First-principles data

ωB97M-V/SMD//B3LYP-D4 gives the first transition state in the aqueous cleavage of the Nb-N bond of NbO(OH)2-NHNbO(OH)2 (a cluster model of the oxidised surface of a nitride of Nb) by HF (3 further explicit waters, etchant at 1 mol/L, a path on which the metal first binds the new group; at this point: Nb-F forms and H transfer) (remark: the vibrations don't confirm a saddle) a WBI of the Nb–N bond to the leaving group of 0.46, a partial charge on the central Nb from IAO population analysis of 1.84 e, a leaving N atom charge (IAO) of -0.96 e and a Wiberg bond order (WBO) of the forming niobium–fluorine bond of 0.04.
ωB97M-V/SMD//B3LYP-D4 predicts that the intermediate in the aqueous cleavage of the Nb-N bond of NbO(OH)2-NHNbO(OH)2 (a cluster model of the oxidised surface of a nitride of Nb) by HF (3 further explicit waters, etchant at 1 mol/L, a path on which the metal first binds the new group; at this point: with the bond whole and a new group other than water on the metal) has a WBI of the Nb–N bond to the leaving group of 0.39, a partial charge on the central Nb from IAO population analysis of 1.83 e, a leaving N atom charge (IAO) of -0.96 e and a Wiberg index of the Nb–F bond just formed of 0.58.